Calculated properties

compound & symmetry & system & method & remark & result \\
\hline
orthorhombic ordered W$_{0.5}$Mo$_{0.5}$Te$_2$ & Pmma, #51 & 2D slab, 2-layer slab & rev-vdW-DF2 & - & mean distance to the closest neighbouring atom 2.731 Å; distance between the outermost atomic planes 10.67 Å; average interlayer distance d 7.035 Å \\
rhombohedral ZnSiSb$_2$ & R3m, #160 & - & PBEsol & - & density of states within about 0.4 eV of the Fermi energy 0.226 states/eV per atom \\
orthorhombic Pd$_2$Si & Pnma, #62 & neutral point defect V$_\text{Pd}$ (4-fold site), simulation box of 24 atoms & PBE & - & density of states within about 0.4 eV of the Fermi energy 0.210 states/eV per atom \\
w-BN & P63mc & (10-10) surface, 6.6 Å film & PBEsol & doubtful: it includes the strain energy of another functional's geometry & surface energy per unit area 1.2 J/m2 \\
Zn2TeSe & C2 & - & PBEsol & - & lattice constant a 5.864 Å; cell length b 5.864 Å; unit cell dimension c 5.843 Å; ρ 5.576 g cm⁻³; mean distance to the closest neighbouring atom 2.507 Å; average distance from Te to its 4 nearest neighbors 2.599 Å \\
CuPt-ordered In2PAs & R3m & - & SevenNet-l3i5 (machine-learned potential) & - & volume 28 A^3/atom \\
(100)-oriented monoclinic YGaAlN$_3$ surface & P2$_1$, #4 & 10.2 Å thick film & PBE & - & surface energy per unit area 1.6 J/m2 \\
(100)-oriented tetragonal ordered Si$_{0.5}$Ge$_{0.5}$ surface & I$\bar{4}$m2, #119 & d$_{slab}$ = 3.9 Å, hydrogen termination & PBEsol & - & CBM depth below vacuum 3.0 eV \\
rhombohedral ordered InSe$_{0.5}$S$_{0.5}$ & R3m, #160 & 2D slab, 1-layer & PBE+D3(BJ) & - & calculated energy band gap 1.7 eV \\
Sn3SiC4 & P-43m & - & PBEsol & - & average electron effective mass 0.55 m₀ \\
ZnPb & P4/mmm & - & r2SCAN & - & calculated energy band gap 0.0 eV \\
(010)-oriented orthorhombic ordered Zr$_{0.5}$Ti$_{0.5}$Si surface & Pmn2$_1$, #31 & 13.4 Å thick film & PBEsol & - & mean distance to the closest neighbouring atom 2.502 Å; film thickness measured between the outermost atomic centers 11.86 Å; minimum interatomic distance 2.399 Å \\
rhombohedral MnGeCl$_6$ & R3, #146 & - & LDA & - & calculated energy band gap 0.5 eV \\
rhombohedral Sr$_2$F$_3$Cl & R3m, #160 & - & PET-MAD-S 1.6 (machine-learned potential) & - & B$_0$ 46 GPa \\
monoclinic ordered Sc$_{0.5}$In$_{0.125}$Al$_{0.375}$N & C2/m, #12 & neutral point defect V$_\text{N}$ (next to 4 Al and 2 Sc), supercell size: 48 atoms, reference: pure elements & SevenNet-l3i5 (machine-learned potential) & - & energy of formation 3.1 eV \\
rhombohedral Ni$_4$As$_3$Se$_5$ & R3, #146 & point defect Mg$_\text{Ni}$ (next to 3 As and 3 Se), substitution level 1/8 & PBE & doubtful: it includes the strain energy of another functional's geometry & substitution energy -0.1 eV \\